Computed values

r²SCAN+rVV10 predicts that bulk o-Hf0.5Zr0.5O2 (space group Pca2_1) (ordered alloy, at -1% biaxial strain in its (111) plane) (remark: not checked against measurements) has a spontaneous polarization normal to (111) (counted from cubic fluorite) of 33.8 μC/cm².